Simulation summary

DD-r2SCAN gives N on Si's site next to S on Si's site in diamond cubic Si in Fd-3m (in its lowest form at each charge) a (+/0) CTL above the VBM of 0.97 eV, a pressure coefficient of ε(+1/0) − EV of -9 meV/GPa and a linear pressure coefficient of E_CBM − ε(+1/0) of -8 meV/GPa.
r2SCAN+rVV10 predicts that Co substituting for Zr in free-standing monolayer 1T-ZrS₂ (remark: such values missed their lab check) has a (2+/+) CTL above the VBM of -0.29 eV, a (2+/+) CTL below the CBM of 1.82 eV, a (+2/+1) charge transition level relative to the vacuum level of -7.09 eV, a (+/0) CTL above the VBM of 0.03 eV, a (+/0) CTL below the CBM of 1.50 eV and a (+1/0) charge transition level relative to the vacuum level of -6.77 eV.
DD-RSH-CAM gives Li_{Dy} in cubic dysprosium(III) oxide (on the 8a site with 6 O neighbours at a mean 2.28 Å) (remark: the host's gap may be too wide; 4f levels left out) a (2+/+) CTL above the VBM of 2.09 eV, a (2+/+) CTL below the CBM of 4.63 eV, a (-/2-) CTL above the VBM of 2.45 eV and a (-/2-) CTL below the CBM of 4.27 eV.
dielectric-dependent range-separated hybrid r2SCAN predicts that Cr_W in free-standing monolayer 2H-WTe₂ (remark: a charge is only barely stable; such values missed their lab check) has a (+/0) CTL above the VBM of 0.11 eV, a (+/0) CTL below the CBM of 1.79 eV and a (+1/0) charge transition level relative to the vacuum level of -5.09 eV.
DD-r2SCAN gives Al_{Si}-V_{C} in 4H-carborundum (in its lowest form at each charge) (remark: its two charges lie on unlike sites or axes; not checked against measurements) a (+/0) CTL above the VBM of 2.11 eV, a pressure coefficient of ε(+1/0) − EV of -3 meV/GPa and a linear pressure coefficient of E_CBM − ε(+1/0) of 6 meV/GPa.
DFT-r2SCAN predicts that V_{Ga}-Hᵢ in monoclinic gallia (on the Ga site with 4 O neighbours at a mean 1.84 Å, net spin 2 μB at charge 0 and 1 μB at charge -1, in a metastable form at charge 0) (remark: one charge is never the lowest (negative U); the spin is unsure; this method missed its lab check) has a (0/-) CTL above the VBM of 0.35 eV and a (0/-) CTL below the CBM of 2.67 eV.
G0W0@r2SCAN + r2SCAN+rVV10 relaxation energies gives As_{Mg} in CdMg₃Te₄ in P-43m (an ordered alloy) (remark: spin-orbit coupling matters here, and is left out; a charge may not be stable; the host's gap may be too narrow; not converged with the cell's size; not checked against measurements) a (-/2-) CTL above the VBM of 3.19 eV.
DFT-HSE06 predicts that N_{O}-N_{O} in monoclinic hafnium dioxide (on the O site with 3 Hf neighbours at a mean 2.08 Å and the O site with 3 Hf neighbours at a mean 2.08 Å, net spin 1 μB at charge +1 and 0 μB at charge 0) (remark: it has rearranged away from the named sites; one charge is never the lowest (negative U)) has a (+/0) CTL above the VBM of 2.97 eV and a (+/0) CTL below the CBM of 2.75 eV.
DFT-HSE06 predicts that Au on Mg's site in rutile MgF2 in P42/mnm (remark: spin-orbit coupling matters here, and is left out; less sure for a partly filled d or f shell; the carriers may be the host's own; a charge may not be stable; the host's gap may be too narrow) has a (2+/+) CTL above the VBM of 0.95 eV and a (2+/+) CTL below the CBM of 8.51 eV.
DD-RSH-CAM + a hydrogenic model with r2SCAN's band mass predicts that Ta on Bi's site in rhombohedral Bi2Se3 in R-3m (remark: spin-orbit coupling matters here, and is left out; less sure for a partly filled d or f shell; this method missed its lab check) has a (2+/+) CTL above the VBM of 0.75 eV, a (2+/+) CTL below the CBM of 0.00 eV, a (+/0) CTL above the VBM of 0.75 eV and a (+/0) CTL below the CBM of 0.00 eV.
DD-r2SCAN predicts that Ni_{Y} in cubic yttrium(III) oxide (on the Y site with 6 O neighbours at a mean 2.28 Å, net spin 1 μB at charge -2 and 0 μB at charge -3, in a metastable form at charge -3) (remark: it has rearranged away from the named sites; the host itself traps this carrier about as well) has a (2-/3-) CTL above the VBM of 6.63 eV and a (2-/3-) CTL below the CBM of 0.19 eV.
DFT-HSE06 gives F on Sb's site in free-standing monolayer antimonene (buckled honeycomb) (remark: the same atoms are lower as another defect; such values missed their lab check) a (0/-) CTL above the VBM of 1.53 eV, a (0/-) CTL below the CBM of 0.28 eV and a (0/-1) charge transition level relative to the vacuum level of -3.72 eV.
DD-r2SCAN gives Sn_{Ga}-Nᵢ in hexagonal gallium(III) nitride (in its lowest form at each charge) (remark: the pair may not be bound; not checked against measurements) a (+/0) CTL above the VBM of 2.03 eV, a pressure coefficient of ε(+1/0) − EV of -17 meV/GPa and a linear pressure coefficient of E_CBM − ε(+1/0) of 54 meV/GPa.
HSE06 on r2SCAN geometries predicts that a single interstitial Ti atom in a-HfO₂ (mean over cells' lowest sites) (remark: not checked against measurements; a learned potential made the glass; an electronic state is unsure; this method may prefer other sites; charge or spin leaves the guest in some cells) has a (+/0) CTL above the VBM of 4.57 eV.
DFT-r2SCAN gives Tc_{Ti} in antiferrodistortive strontium titanium oxide (net spin 1 μB at charge +2 and 2 μB at charge +1) (remark: depends on the cell's size; may include a distortion of the host itself; this method missed its lab check) a (2+/+) CTL above the VBM of 1.03 eV and a (2+/+) CTL below the CBM of 1.27 eV.
HISS gives Cu_{Zr} in baddeleyite (zirconium oxide) (net spin 1 μB at charge -2 and 0 μB at charge -3) (remark: this method missed its lab check) a (2-/3-) CTL above the VBM of 4.76 eV and a (2-/3-) CTL below the CBM of 1.38 eV.